DFT results

At the HSE06+D3(BJ) level, Mo_Ta[0] (next to 4 Se and 2 Te) in Ta2Mo2Se7Te (Pm) (cell size N_atoms = 24) shows a DOS near E_F (about ±0.4 eV) of 0.362 states/eV per atom. At the DFT (PBEsol) level, a neutral Si vacancy (site 4 of 4) in RuCo7Si8 (R3) (32-atom cell) shows a DOS near E_F (about ±0.4 eV) of 0.698 states/eV per atom, a spin polarization P close to the Fermi level of -11.83 %, a net μ_spin per cell of 2.496 Bohr magnetons and a largest single-site spin moment (m_max) of 0.295 Bohr magnetons. At the rev-vdW-DF2 level, Ta2Ni2GeSi (Pmc21) shows a DOS near E_F (about ±0.4 eV) of 0.560 states/eV per atom. At the HSEsol level, V_Hf[0] in Hf4Zr2CN5 (C2/m) (cell size N_atoms = 36) shows a DOS near E_F (about ±0.4 eV) of 0.175 states/eV per atom. According to DFT (PBEsol), Ge_Al in CaCu2AlS4 (I-42m) (substitution level 1/4) has a DOS near E_F (about ±0.4 eV) of 0.312 states/eV per atom. According to DFT (PBEsol), P_Si (site 1 of 6) in Si3C2Ge (P1) (substitution level 1/12) has a DOS near E_F (about ±0.4 eV) of 0.176 states/eV per atom. According to hybrid DFT (HSE06), SrNi3Al2 (P6/mmm) has a DOS near E_F (about ±0.4 eV) of 0.280 states/eV per atom. According to DFT (LDA), Zr8C2SO (C2/m) has a DOS near E_F (about ±0.4 eV) of 0.776 states/eV per atom. According to hybrid DFT (HSE06), Ca_La[0] in CaLa6Te8 (I4/mmm) (cell size N_atoms = 30) (remark: doubtful) has a DOS near E_F (about ±0.4 eV) of 0.321 states/eV per atom. At the DFT (PBEsol) level, Ti3Co3RuAl (C2221) shows a DOS near E_F (about ±0.4 eV) of 0.785 states/eV per atom, a spin polarization P close to the Fermi level of 21.20 %, a shear modulus (VRH average) of 78.49 GPa, a Hill-averaged Young's modulus of 206.4 GPa, a frequency of the highest optical mode at Γ in the computed cell of 390.3 cm-1 and a largest single-site spin moment (m_max) of 0.707 Bohr magnetons. According to DFT (PBEsol), ZrTaIr2Si2 (P21/m) has a DOS near E_F (about ±0.4 eV) of 0.476 states/eV per atom. According to DFT (PBEsol), Kr_i[0] in PdCuP2O7 (C2) (cell size N_atoms = 33) (remark: not the ground state; doubtful) has a DOS near E_F (about ±0.4 eV) of 0.318 states/eV per atom, a spin polarization P close to the Fermi level of -20.79 % and a net μ_spin per cell of 2.967 Bohr magnetons.